Calculated properties

| Crystal | Space group | Case | Method | Result |
|---|---|---|---|---|
| C15 Fe2Zr | Fd-3m, No. 227 | (1 1 1) face | r2SCAN | surface energy σ 2.4 J/m^2 |
| orthorhombic barium indate | - | gap: own, wavelength: 589, thickness: 500 | r²SCAN with independent particles and r²SCANh's gap | difference in optical absorption threshold between polarizations 0.16 eV; absorption coefficient at 589 nm 0.00 per μm; theoretical maximum solar cell efficiency for a film 500 nm thick 3.6 %; IPA optical dielectric constant 3.96 |